| Crystal | Space group | System | Theory | Remark | Substitution energy [eV] |
|---|---|---|---|---|---|
| In$_5$GaSb$_6$ | Cm | substitutional tellurium impurity at the antimony site (site 4 of 6), 1 in 18 | DFT (LDA) | doubtful: it includes the strain energy of another functional's geometry | -0.16 |
| ScRhGaAl$_4$ | P4/mmm | substitutional indium impurity at the aluminum site, 1 in 16 | optB88-vdW | doubtful: it includes the strain energy of another functional's geometry | 0.81 |
| 6R-TaSe$_2$ | - | substitutional platinum impurity at the tantalum site (site 1 of 2), 1 in 8 | optB88-vdW | doubtful: it includes the strain energy of another functional's geometry | 2.00 |
| SnSi$_5$C$_6$ | P-4m2 | substitutional gallium impurity at the tin site, 1 in 4 | DFT-PBEsol | - | -0.66 |